## an extra Cu atom in amorphous MgAl2O4, charge 0, mean over cells
PBEsol on r2SCAN geometries results
remark: not checked against measurements; a learned potential made the glass; charge or spin leaves the guest in some cells
barrier to migrate 10 Å from its lowest site: 1.65 eV

## amorphous SiO2 with 4.1 OH/nm², reaction O-[C6H15Si]* + MoCl5 → O-MoCl4* + [C6H15Si]Cl at a full inhibitor layer of butyl(dimethylamino)dimethylsilane (bound by SiMe2(nBu)(NMe2) + H* → SiC6H15* + C2H7N; 2.1 per nm²), 1.45 nm² surface unit cell
HSE06-D3(BJ)//r2SCAN+rVV10 results
remark: not checked against measurements; one patch of a glass that a learned potential made; the slab has a lower form
reaction energy (from the separated reactants to the adsorbed products): 0.53 eV

## substitutional O at the Ti site 0.4 Å below the Si/Ti-terminated TiSi(210) surface, axes b < c < a, O relaxes off the site
rev-vdW-DF2 results
remark: metastable, as the impurity lies over 1 eV lower away from the site
height of O above the clean surface's top atoms: 0.42 Å
displacement of O from the lattice site: 2.12 Å
distance from O to the nearest Si: 1.72 Å
distance from O to the nearest Ti: 1.84 Å
Bader charge of O: -1.31 e
largest displacement of a host atom: 0.27 Å

## In-Ga-Zn oxide (amorphous, 2:1:3 metal atomic ratio), O atom (bonded to 1 In and 3 Zn at 1.96 to 2.14 Å), sample 1, generated by quenching, no defect introduced
DFT (r2SCAN) results
remark: such values missed their lab check; a learned potential made the glass
quadrupole coupling C_Q of ¹⁷O: -2.01 MHz
field-gradient asymmetry η: 0.35